[optB86b-vdW] KTe3 (potassium telluride) [No. 63]: volume per atom = 36.4 Å3/atom
[DD-r2SCANH with spin-orbit coupling] Ge2O5Sr [No. 2]: calculated energy band gap = 5.81 eV
[r2SCAN+U] LiFeMoO4Cl [P21/m]: largest atomic magnetic moment = 3.39 μB, saturation magnetization = 0.00 T, lowest energy among non-FM spin configurations, referenced to FM = -21 meV per magnetic atom
[r2SCAN+rVV10] Hg2HfF6 (mercury hafnium fluoride) [No. 15]: volume per atom = 15.6 Å3/atom